Simulation summary

ZrHfCo₄Si₄ in Cmmm / DFT-PBEsol / lattice constant a 5.228 Å / lattice constant b 9.558 Å / lattice constant c 5.227 Å / density 7.856 g/cm³ / mean distance to the nearest neighbour 2.346 Å
Cd₅S₂Se₂Te in Imm2 / DFT-PBEsol / lattice constant a 4.289 Å / lattice constant b 21.51 Å / lattice constant c 6.034 Å / density 5.439 g/cm³ / mean distance to the nearest neighbour 2.587 Å
Mn₃W₂Si in P6₃/mmc, -2.4% uniaxial strain along [0001] / DFT-PBEsol / lattice constant a 4.766 Å / lattice constant c 7.464 Å / density 12.68 g/cm³ / mean distance to the nearest neighbour 2.441 Å / shortest distance from Si to its first shell of neighbours 2.345 Å / longest distance from Si to its first shell of neighbours 2.345 Å
tetragonal TiPbO₃ / DFT-PBEsol / lattice constant a 3.861 Å / density 7.925 g/cm³ / mean distance to the nearest neighbour 1.991 Å / shortest distance from O to its first shell of neighbours 1.763 Å / longest distance from O to its first shell of neighbours 1.967 Å; vs expt.: a = 3.904, c = 4.152 Å (tetragonal perovskite, 300 K), density 7.96 g/cm³
2H-GaSb / DFT-PBEsol / lattice constant a 4.309 Å / lattice constant c 7.097 Å / density 5.573 g/cm³ / mean distance to the nearest neighbour 2.643 Å / shortest distance from Ga to another atom 2.643 Å; vs expt.: GaSb (cubic, F-43m): density 5.61 g/cm³
Ga5AlAs6 in R3, +3.6% biaxial strain in the (0001) plane / DFT-PBE / lattice constant a 7.290 Å / lattice constant c 19.82 Å / density 4.506 g/cm³ / mean distance to the nearest neighbour 2.513 Å / shortest distance from Al to its first shell of neighbours 2.503 Å / longest distance from Al to its first shell of neighbours 2.543 Å
SnCu₂Ag in Pm / DFT (LDA) / lattice constant a 4.793 Å / lattice constant b 4.323 Å / lattice constant c 5.732 Å / density 9.893 g/cm³ / mean distance to the nearest neighbour 2.629 Å / β of the conventional cell 91.19 °
Ni₃CoSi₈ in Cmmm, +2% biaxial strain in the (001) plane / DFT-PBE / lattice constant a 7.815 Å / lattice constant b 11.02 Å / lattice constant c 3.766 Å / density 4.708 g/cm³ / mean distance to the nearest neighbour 2.344 Å / shortest distance from Co to its first shell of neighbours 2.326 Å
Al₂GaInSe₆ in R3, -1% uniaxial strain along [11-20] / DFT-PBEsol / lattice constant a 6.546 Å / lattice constant c 17.65 Å / density 5.459 g/cm³ / mean distance to the nearest neighbour 2.536 Å / shortest distance from Se to its first shell of neighbours 2.512 Å / longest distance from Se to its first shell of neighbours 2.828 Å
AlGaAsSb in R3m, +1% uniaxial strain along [0001] / DFT-PBEsol / lattice constant a 4.164 Å / lattice constant c 20.71 Å / density 4.700 g/cm³ / mean distance to the nearest neighbour 2.521 Å / shortest distance from As to its first shell of neighbours 2.484 Å / longest distance from As to its first shell of neighbours 2.521 Å
Sn₂Mn₃V₃ in Amm2, +1.6% biaxial strain in the (001) plane / DFT-PBEsol / lattice constant a 4.424 Å / lattice constant b 5.618 Å / lattice constant c 9.266 Å / density 8.005 g/cm³ / mean distance to the nearest neighbour 2.405 Å / shortest distance from Mn to its first shell of neighbours 2.291 Å
Al₂B₄N₃P₃ in Amm2 / PBE+D3(BJ) / lattice constant a 6.412 Å / lattice constant b 3.088 Å / lattice constant c 16.17 Å / density 2.408 g/cm³ / mean distance to the nearest neighbour 1.661 Å